DFT results

1. SnInIrCa (space group C2/m): r2SCAN reflectance at 450 nm 44 %, reflectance at 550 nm 46 %, reflectance at 633 nm 50 %, reflectance at 650 nm 52 %
2. Zr2MoGe6 (space group C222): r2SCAN reflectance at 450 nm 56 %, reflectance at 550 nm 57 %, reflectance at 633 nm 55 %, reflectance at 650 nm 55 %